DFT results

EAM (force field) predicts that Cu2Ni5Ti (I4/mmm) has a C44 of 99.14 GPa, a Poisson's ratio (Hill) of 0.304, a longitudinal sound speed in the polycrystalline material of 5.325 km/s, a polycrystalline shear wave velocity of 2.824 km/s and a Debye temperature (elastic) of 413.5 K.

EAM (force field) predicts that Al2Cu3Pt2 (R3m) (remark: doubtful: it relaxed to a cell whose proportions differ from the given one's by over 8%) has a C44 of 33.71 GPa, a Poisson's ratio (Hill) of 0.362, a longitudinal sound speed in the polycrystalline material of 4.100 km/s, a polycrystalline shear wave velocity of 1.907 km/s and a Debye temperature (elastic) of 267.0 K.

MACE-MPA-0 (machine-learned potential) predicts that YRh2Zn2 (P4/mbm) has a C44 of 50.63 GPa, a Poisson's ratio (Hill) of 0.351, a longitudinal sound speed in the polycrystalline material of 4.610 km/s, a polycrystalline shear wave velocity of 2.209 km/s and a Debye temperature (elastic) of 291.4 K.

MACE-MPA-0 (machine-learned potential) gives ZnPd2Ba6 (P-31m) a C44 of 7.14 GPa, a Poisson's ratio (Hill) of 0.292, a longitudinal sound speed in the polycrystalline material of 2.364 km/s, a polycrystalline shear wave velocity of 1.282 km/s and a Debye temperature (elastic) of 116.8 K.

PET-OMat-S (machine-learned potential) gives Mo6Ta (R-3) a C44 of 117.2 GPa, a Poisson's ratio (Hill) of 0.314, a longitudinal sound speed in the polycrystalline material of 5.829 km/s, a polycrystalline shear wave velocity of 3.036 km/s and a Debye temperature (elastic) of 400.5 K.

SevenNet-l3i5 (machine-learned potential) gives In2AsBi (I-42d) a C44 of 16.67 GPa, a Poisson's ratio (Hill) of 0.365, a longitudinal sound speed in the polycrystalline material of 3.244 km/s, a polycrystalline shear wave velocity of 1.497 km/s and a Debye temperature (elastic) of 154.1 K.

PET-OMat-S (machine-learned potential) predicts that Ti3Pt2NiGe3 (P3m1) has a C44 of 58.91 GPa, a Poisson's ratio (Hill) of 0.310, a longitudinal sound speed in the polycrystalline material of 5.129 km/s, a polycrystalline shear wave velocity of 2.689 km/s and a Debye temperature (elastic) of 347.9 K.

PET-MAD-S 1.6 (machine-learned potential) gives CaCsHF2 (P4/mmm) a C44 of 22.59 GPa, a Poisson's ratio (Hill) of 0.218, a longitudinal sound speed in the polycrystalline material of 4.602 km/s, a polycrystalline shear wave velocity of 2.763 km/s and a Debye temperature (elastic) of 342.6 K.

SevenNet-0 (machine-learned potential) gives Hg4BeS5 (I-4) a C44 of 25.83 GPa, a maximum phonon frequency at Γ (simulation cell) of 486.0 cm^-1, a Poisson's ratio (Hill) of 0.344, a longitudinal sound speed in the polycrystalline material of 3.353 km/s, a polycrystalline shear wave velocity of 1.635 km/s and a Debye temperature (elastic) of 190.0 K.

DFT-PBEsol predicts that NiPdCo3Fe5 (P4mm) has a C44 of 126.5 GPa, a largest local magnetic moment (spin contribution) of 2.829 Bohr magnetons, a Poisson's ratio (Hill) of 0.328, a longitudinal sound speed in the polycrystalline material of 5.939 km/s, a polycrystalline shear wave velocity of 3.002 km/s and a Debye temperature (elastic) of 444.7 K.

MACE-MPA-0 (machine-learned potential) predicts that AgAu4Ni (P4/mmm) has a C44 of 40.64 GPa, a Poisson's ratio (Hill) of 0.393, a longitudinal sound speed in the polycrystalline material of 3.224 km/s, a polycrystalline shear wave velocity of 1.353 km/s and a Debye temperature (elastic) of 177.8 K.

MACE-MPA-0 (machine-learned potential) gives Al3CrLa2 (P6_3/mmc) a C44 of 48.29 GPa, a Poisson's ratio (Hill) of 0.256, a longitudinal sound speed in the polycrystalline material of 4.726 km/s, a polycrystalline shear wave velocity of 2.707 km/s and a Debye temperature (elastic) of 319.1 K.

EAM (force field) predicts that MoW4Ta3 (P4/mmm) has a C44 of 123.4 GPa, a Poisson's ratio (Hill) of 0.307, a longitudinal sound speed in the polycrystalline material of 4.827 km/s, a polycrystalline shear wave velocity of 2.546 km/s and a Debye temperature (elastic) of 332.7 K.

PET-OMat-S (machine-learned potential) gives ZrY2N3 (P-3m1) a C44 of 136.5 GPa, a Poisson's ratio (Hill) of 0.205, a longitudinal sound speed in the polycrystalline material of 7.535 km/s, a polycrystalline shear wave velocity of 4.588 km/s and a Debye temperature (elastic) of 631.0 K.

PET-OMAD-S (machine-learned potential) gives La2AsTe (R-3m) a C44 of 47.00 GPa, a Poisson's ratio (Hill) of 0.348, a longitudinal sound speed in the polycrystalline material of 3.801 km/s, a polycrystalline shear wave velocity of 1.835 km/s and a Debye temperature (elastic) of 195.9 K.

MACE-MPA-0 (machine-learned potential) predicts that NiRb2Br5 (I4mm) has a C44 of 4.85 GPa, a Poisson's ratio (Hill) of 0.279, a longitudinal sound speed in the polycrystalline material of 2.034 km/s, a polycrystalline shear wave velocity of 1.127 km/s and a Debye temperature (elastic) of 113.2 K.

PET-OMAD-S (machine-learned potential) predicts that Au5La4Ca (P4/mmm) has a C44 of 16.10 GPa, a Poisson's ratio (Hill) of 0.393, a longitudinal sound speed in the polycrystalline material of 2.861 km/s, a polycrystalline shear wave velocity of 1.202 km/s and a Debye temperature (elastic) of 137.7 K.

PET-OMat-S (machine-learned potential) gives BiPdMg2 (P4/mmm) (remark: doubtful: it relaxed to a cell whose proportions differ from the given one's by over 8%) a C44 of 3.72 GPa and a Poisson's ratio (Hill) of 0.384.

DFT-r2SCAN gives Nb2RhAl3 (P63/mmc) a C44 of 107.4 GPa, a Poisson's ratio (Hill) of 0.256, a longitudinal sound speed in the polycrystalline material of 6.850 km/s, a polycrystalline shear wave velocity of 3.924 km/s and a Debye temperature (elastic) of 521.5 K.

PET-OMAD-S (machine-learned potential) predicts that ZnScY2 (P4mm) has a C44 of 39.79 GPa, a Poisson's ratio (Hill) of 0.250, a longitudinal sound speed in the polycrystalline material of 4.210 km/s, a polycrystalline shear wave velocity of 2.432 km/s and a Debye temperature (elastic) of 276.5 K.

SevenNet-l3i5 (machine-learned potential) predicts that TiBi2SrO6 (R3) has a C44 of 22.12 GPa and a Poisson's ratio (Hill) of 0.368.

DFT-PBEsol gives In2GaAsSb2 (I-4m2) a C44 of 32.35 GPa, a Poisson's ratio (Hill) of 0.284, an empirically predicted hardness HV of 3.756 GPa, a longitudinal sound speed in the polycrystalline material of 3.828 km/s, a polycrystalline shear wave velocity of 2.103 km/s and a Debye temperature (elastic) of 223.6 K.

DFT-PBEsol gives copper aluminum ditelluride (P3m1) a C44 of 15.84 GPa, a Poisson's ratio (Hill) of 0.347, a longitudinal sound speed in the polycrystalline material of 3.873 km/s, a polycrystalline shear wave velocity of 1.876 km/s and a Debye temperature (elastic) of 209.3 K. When CuAlTe2 (chalcopyrite, I-42d) is measured, the Debye temperature is 303 K.

DFT-r2SCAN predicts that MgBaO2 (P3_121) has a C44 of 45.23 GPa, a Poisson's ratio (Hill) of 0.288, a longitudinal sound speed in the polycrystalline material of 5.502 km/s, a polycrystalline shear wave velocity of 3.004 km/s and a Debye temperature (elastic) of 388.1 K.